First-principles data

DFT (PBEsol) predicts that Ti5Nb5Mo2 (space group C2/m) has a DOS within ~0.4 eV of E<sub>F</sub> of 1.443 states/eV per atom.
DFT (r2SCAN) predicts that a (100)-oriented surface of CoTi<sub>2</sub>S<sub>4</sub> (space group C2/m) (11.0 Å film) (remark: doubtful) has a specific surface energy of 2.12 J/m^2.